DFT results

[r²SCAN+rVV10] Ir(111), with a quarter layer of O in fcc hollows (2×2), Si atom (bonded to 2 C and 2 Cl) of intact adsorbed SiMe2Cl2, coverage 0.98 per nm² (remark: at best metastable, as a reacted form is lower): Si–C bond length = 1.84 Å, shortest Si–Cl bond = 2.06 Å, distance from Si to its farthest bonded Cl neighbor = 2.14 Å, z − z(top heavy atom of the adsorbate-free surface) = 2.8 Å
[r²SCAN+rVV10] GaN(10-10) passivated by one OH on each outermost Ga and one H on each outermost N, with 1.0 HCl per nm² adsorbed, 0.99 nm² supercell (remark: a rebuilt layer, which a real surface needn't reach; from a provisional projection): mean ICOHP per Cl-Ga bond, added Cl with 1 Ga neighbors = -6.66 eV, mean ICOBI per Cl–Ga bond, added Cl with 1 Ga neighbours = 0.82
[r²SCAN-D4//ωB97X-D3(BJ)] the gas-phase ligand exchange SnHCl3 + BH3 → SnH2Cl2 + BH2Cl (remark: not checked against measurements): H(products) − H(reactants) at 298 K = -22.8 kJ mol⁻¹
[r²SCAN+rVV10 on rev-vdW-DF2 geometries] bare hexagonal La2O3(0001), ordered monolayer of the thiol C8H18S (R-SH → RS* + H*, R = octyl, H* on a surface anion), 4.99 molecules per nm², 2 per cell (remark: this kind of calculation missed its lab check; such changes were mostly too negative; includes a rearrangement of the surface): surface-dipole contribution to the work function change on coating (vacuum-level step, no band bending) = -0.20 eV
[transition-state theory on r²SCAN+rVV10] single P atom adsorbed on Rh(100) (remark: this method missed its lab check on barriers; the program warned about an electronic state): hopping rate per path in the easiest direction at 25 °C = 5.8e-12 s⁻¹, hopping rate per path in the easiest direction at 100 °C = 3.9e-07 s⁻¹, hopping rate per path in the easiest direction at 250 °C = 0.12 s⁻¹, hopping rate per path in the easiest direction at 400 °C = 140 s⁻¹
[LAK on r²SCAN geometries] cubic ZnS (F-43m) with Al/(Al+Zn) = 3.12% (8.0×10²⁰ cm⁻³), non-SOC calculation, ordered array of neutral impurities, host at its undoped r2SCAN lattice constants (remark: not checked against measurements): ratio of free-electron concentration to dopant concentration = 1
[DD-PBE0 on HSE06 geometries] wurtzite aluminum nitride, Co_{Al} defect, charge -2, spin 1, about C1 symmetry, nucleus: Al with 4 N at 1.81 to 1.92 Å, 3.02 Å from the atom with the most spin (remark: the isotropic part lacks core polarization): isotropic ²⁷Al HFCC = 4.06 MHz, ²⁷Al dipolar hyperfine coupling b (A∥ = a_iso + 2b) = 0.71 MHz
[HSE06 on r²SCAN geometries] amorphous ternary oxide containing indium and gallium in a mole ratio of 2 to 1, O atom (bonded to 4 In at 2.13 to 2.25 Å), quenched sample no. 5, free of defects (remark: such values missed their lab check; a learned potential made the glass): C_Q(¹⁷O) = -1.89 MHz